compound & functional & remark & standard reduction potential E° versus the standard hydrogen electrode [V] \\
\hline
aqueous half-reaction [MoO2Cl2(OH)(H2O)]⁻ + H⁺ + e⁻ ⇌ [MoOCl2(OH)2(H2O)]⁻ & r2SCAN-D4/SMD//B3LYP-D4 with 12 explicit outer waters & the method's mean absolute error on like measurements is 0.30 V & 0.01 \\